[r2SCAN meta-GGA] CaTlIn (space group P63mc): V/N = 27.8 Å3/atom
[optB86b-vdW] TlHgF (space group P4mm): magnetic moment per atom = 0.00 Bohr magnetons per atom
[r2SCAN meta-GGA] PaSi₃ (space group Pm3̄m): magnetic moment per atom = 0.00 Bohr magnetons per atom
[r2SCAN+rVV10] Cs₃RbKI₅ (space group P4mm): mass density = 4.37 g/cm^3, signed distance to the hull of all other phases (positive above) = 15 meV per atom, energy of cohesion = 2.88 eV atom⁻¹
[r2SCAN+rVV10] SrV₂O₆ (space group C2/m): minimum optical vibrational frequency = 80 cm^-1, highest optical phonon frequency for q → 0 including the nonanalytic term = 1045 cm^-1, total hyperbolic bandwidth = 654 cm^-1
[r2SCAN+rVV10, from the optical spectrum] Rb5Sb4 (space group C2/m): plasma frequency of the conduction electrons = 1.08 eV
[DFT (PBEsol)] Hf4CN3 (space group R-3m): enthalpy of formation = -1.69 eV atom⁻¹
[r2SCAN meta-GGA] Ra₂TiO₄ (space group P2₁/c), temperature: 300: κ_ph ∥ c (300 K, BTE, r2SCAN) = 0.73 W/(m K)
[r2SCAN meta-GGA] LaGaSe₂ (space group R3̄m): magnetic moment per atom = 0.00 Bohr magnetons per atom
[r2SCAN+rVV10] Cd(NO₃)Cl (space group Pna2₁): enthalpy of formation = -0.80 eV atom⁻¹
[r2SCAN meta-GGA] KAg₂As (space group I4/mmm): V/N = 28.6 Å3/atom
[r2SCAN meta-GGA] LiInRh₄O₈ (space group F4̄3m): V/N = 11.6 Å3/atom